First-principles data

AgPtF6 (P-1); r2SCAN; average vibrational frequency of the silver atoms: 133 cm^-1; average vibrational frequency of the platinum atoms: 191 cm^-1; average vibrational frequency of the fluorine atoms: 318 cm^-1
silver vanadium oxide (AgV2O6) (P-1, triclinic), for T = 600 K; r2SCAN; median speed of heat-carrying phonons along the highest-κ direction: 2.4 km s⁻¹; κ-weighted median phonon lifetime for transport along the most conductive direction: 1.0 ps
CaWO4 (P2/c); HSE06; ion-clamped dielectric constant: 3.72; RI: 1.93; birefringence: 0.072; reflectance in the transparent region below the gap: 0.101; electronic polarizability: 8.66 Å³ per formula unit; vs experimental value: CaWO4 (I41/a): electronic permittivity = 3.4 (in the basal plane); CaWO4 (scheelite, I41/a): refractive index = 1.93 (single crystal, at 589 nm, mean of the principal indices), size of the birefringence = 0.016 (at 589 nm, natural)
Ce(SO4)2·4H2O (Fddd); r2SCAN with spin–orbit coupling (remark: The undoped crystal's own electrons and holes change the coefficient by 10 μV/K or more up to 10¹⁸ per cm³ at 900 K, and the second set's often at heavier doping and lower temperature too. Those values hang on the gap, and on giving electrons and holes the same relaxation time. r2SCAN usually makes a gap too narrow. HSE06 gives these bands a gap of 2.56 eV; The holes are so heavy that they may hop rather than move in bands, which the calculation assumes); undoped thermopower S at 900 K with relaxation time inversely proportional to the DOS: 808 uV/K
SrGdSi4N7 (P6_3mc, hexagonal); r2SCAN; Si–N nearest-neighbor distance: 1.70 Å; Gd–N nearest-neighbor distance: 2.33 Å; Sr–N nearest-neighbor distance: 2.93 Å
HgZnTe2 (I-42d); r2SCAN+rVV10; 298 K rms displacement ⟨u_c²⟩^(1/2) of mercury atoms: 0.178 Å; root mean square atomic displacement (Hg, ⊥ c, 298 K): 0.170 Å; 298 K rms displacement ⟨u_c²⟩^(1/2) of zinc atoms: 0.136 Å; root mean square atomic displacement (Zn, ⊥ c, 298 K): 0.138 Å; 298 K rms displacement ⟨u_c²⟩^(1/2) of tellurium atoms: 0.125 Å; root mean square atomic displacement (Te, ⊥ c, 298 K): 0.124 Å
barium yttrium sulfide (BaY2S4) (Pnma, orthorhombic), valence-band holes; r2SCAN with spin–orbit coupling; thermoelectric power at 900 K and a carrier density of 1e+18 cm⁻³: 685 uV/K; thermoelectric power at 900 K and a carrier density of 1e+19 cm⁻³: 487 uV/K; thermoelectric power at 900 K and a carrier density of 1e+20 cm⁻³: 293 uV/K; thermoelectric power at 900 K and a carrier density of 1e+21 cm⁻³: 130 uV/K
PtSe2F (P-1, triclinic), for T = 300 K; r2SCAN+rVV10; upper cut-off frequency enclosing 50% of the integrated spectral thermal conductivity κ(ω) for 100 nm grains: 54 cm^-1; upper cut-off frequency enclosing 90% of the integrated spectral thermal conductivity κ(ω) for 100 nm grains: 126 cm^-1
titanium oxide (Ti6O) (P-31m, trigonal); r2SCAN; % change in a per 1% change in cell volume: 0.34; linear strain along c (%) per 1% increase in volume: 0.31
C3H3MnNaO6 (P2_13, cubic); r2SCAN+U+rVV10 and HSE06; maximum polar-mode LO frequency ωLO: 2927 cm^-1
Ta-Ru compound TaRu7 (P-6m2, hexagonal); r2SCAN; electron–phonon coupling constant λ: 0.74; relative contribution of the three lowest phonon branches to λ: 13 %; critical temperature for superconductivity: 6.9 K; anisotropic Tc: 7.1 K; Tc (McMillan): 7.2 K; Allen-Dynes superconducting critical temperature: 7.4 K
MgZn3(CO3)4 (R-3, rhombohedral); HSE06; ion-clamped dielectric constant: 2.98; RI: 1.73; birefringence: 0.206; reflectance in the transparent region below the gap: 0.071; electronic polarizability: 17.7 Å³ per formula unit
barium niobium oxide (Ba2Nb5O9) (P4/mmm, tetragonal), for T = 300 K; r2SCAN (remark: metallic, and in good metals electrons carry most of the heat; the lattice part leaves out scattering by electrons, so may be too high); κe (Wiedemann–Franz, 300 K): 31 W/m·K; lattice thermal conductivity κL: 9.5 W/m·K; isotope-pure lattice thermal conductivity (LTC): 9.6 W/m·K; phonon thermal conductivity for a grain size of 100 nm: 6.4 W/m·K; thermal diffusivity α (lattice only): 3.8 mm²/s; isochoric volumetric heat capacity: 2.51 MJ/(m³ K); anharmonic phonon linewidth as a percentage of phonon frequency (weighted by heat capacity): 1.2
η2-CuAl, Cu(2p) photoemission peak, reference: copper, in space group 225; r2SCAN; XPS binding energy referenced to EF: 934.04 eV; ΔBE: 1.34 eV; initial-state term of the binding energy shift ΔEB: 1.40 eV; relaxation contribution to the binding energy shift: -0.07 eV
Zr(PO4)F (C2/c, monoclinic), for T = 300 K; r2SCAN; third-order force as a percentage of the second-order force for classical thermal displacements: 14; four-phonon percentage of the total scattering rate of heat-carrying phonons: 19; percentage contribution of tunneling to thermal conductivity: 6
PtSbS (P213); r2SCAN; average on-site force constant of Pt: 141 N/m; average on-site force constant of Sb: 181 N/m; average on-site force constant of S: 101 N/m